Simulation summary

formula; theory; remark; result
In₀.₁₂₅Al₀.₈₇₅N/Al₀.₈₇₅Ga₀.₁₂₅N heterostructure on a (0001) GaN substrate; HSE06 + spin-orbit coupling; this method failed a lab check: barrier for holes; valence band offset E_v(In₀.₁₂₅Al₀.₈₇₅N) − E_v(Al₀.₈₇₅Ga₀.₁₂₅N) -0.034 eV
β-AlGaO₃/β-Al₁.₂₅In₀.₂₅Ga₀.₅O₃ heterostructure on a (−201) β-AlGaO₃ substrate; a dielectric-dependent hybrid + spin-orbit coupling; this method failed a lab check: barrier for holes; valence band offset E_v(β-AlGaO₃) − E_v(β-Al₁.₂₅In₀.₂₅Ga₀.₅O₃) -0.151 eV
Al₀.₃₇₅Ga₀.₆₂₅N/Al₀.₁₈₇₅Ga₀.₈₁₂₅N heterostructure on a (0001) GaN substrate; HSE06 + spin-orbit coupling; this method failed a lab check: barrier for holes; valence band offset E_v(Al₀.₃₇₅Ga₀.₆₂₅N) − E_v(Al₀.₁₈₇₅Ga₀.₈₁₂₅N) -0.089 eV
KTa₀.₂₅Nb₀.₇₅O₃/LaScO₃ heterostructure on a (001) NdScO₃ substrate; a dielectric-dependent hybrid + spin-orbit coupling; -; "valence band offset E_v(KTa₀.₂₅Nb₀.₇₅O₃) − E_v(LaScO₃) 0.141 eV; theoretical band gap E_g of KTa₀.₂₅Nb₀.₇₅O₃ 2.973 eV; theoretical band gap E_g of LaScO₃ 6.184 eV"
BiScO3/SrSnO3 on SrSnO3(001); a dielectric-dependent hybrid + spin-orbit coupling; -; "valence band offset E_v(BiScO₃) − E_v(SrSnO₃) 1.360 eV; theoretical band gap E_g of BiScO₃ 3.468 eV; theoretical band gap E_g of SrSnO₃ 4.281 eV"
InP/ZnS₀.₁₈₇₅Te₀.₈₁₂₅ heterostructure on a (110) InP substrate; HSE06 + spin-orbit coupling; -; "valence band offset E_v(InP) − E_v(ZnS₀.₁₈₇₅Te₀.₈₁₂₅) -0.299 eV; theoretical band gap E_g of InP 1.384 eV; theoretical band gap E_g of ZnS₀.₁₈₇₅Te₀.₈₁₂₅ 1.881 eV"
β-Al₁.₂₅In₀.₅Ga₀.₂₅O₃/β-AlIn₀.₅Ga₀.₅O₃ heterostructure on a (−201) β-Ga₂O₃ substrate; a dielectric-dependent hybrid + spin-orbit coupling; this method failed a lab check: barrier for holes; valence band offset E_v(β-Al₁.₂₅In₀.₅Ga₀.₂₅O₃) − E_v(β-AlIn₀.₅Ga₀.₅O₃) -0.123 eV
β-Al₀.₅In₀.₂₅Ga₁.₂₅O₃/β-Ga₂O₃ heterostructure on a (−201) β-Ga₂O₃ substrate; a dielectric-dependent hybrid + spin-orbit coupling; this method failed a lab check: barrier for holes; valence band offset E_v(β-Al₀.₅In₀.₂₅Ga₁.₂₅O₃) − E_v(β-Ga₂O₃) 0.148 eV
Al₀.₁₈₇₅Ga₀.₈₁₂₅N/GaN heterostructure on a (0001) GaN substrate; HSE06 + spin-orbit coupling; this method failed a lab check: barrier for holes; valence band offset E_v(Al₀.₁₈₇₅Ga₀.₈₁₂₅N) − E_v(GaN) -0.138 eV
La₀.₅Y₀.₅LuO₃/BaHf₀.₅Ti₀.₅O₃ heterostructure on a (001) BaHf₀.₅Ti₀.₅O₃ substrate; a dielectric-dependent hybrid + spin-orbit coupling; -; "valence band offset E_v(La₀.₅Y₀.₅LuO₃) − E_v(BaHf₀.₅Ti₀.₅O₃) 0.598 eV; theoretical band gap E_g of La₀.₅Y₀.₅LuO₃ 6.430 eV; theoretical band gap E_g of BaHf₀.₅Ti₀.₅O₃ 4.217 eV"
Hg₀.₅Cd₀.₅S₀.₈₁₂₅Te₀.₁₈₇₅/InAs heterostructure on a (110) InAs substrate; HSE06 + spin-orbit coupling; -; "valence band offset E_v(Hg₀.₅Cd₀.₅S₀.₈₁₂₅Te₀.₁₈₇₅) − E_v(InAs) -0.524 eV; theoretical band gap E_g of Hg₀.₅Cd₀.₅S₀.₈₁₂₅Te₀.₁₈₇₅ 0.754 eV; theoretical band gap E_g of InAs 0.300 eV"
Y₀.₅Bi₀.₅ScO₃/CaSnO₃ heterostructure on a (001) CaSnO₃ substrate; a dielectric-dependent hybrid + spin-orbit coupling; -; "valence band offset E_v(Y₀.₅Bi₀.₅ScO₃) − E_v(CaSnO₃) 1.793 eV; theoretical band gap E_g of Y₀.₅Bi₀.₅ScO₃ 4.193 eV; theoretical band gap E_g of CaSnO₃ 4.986 eV"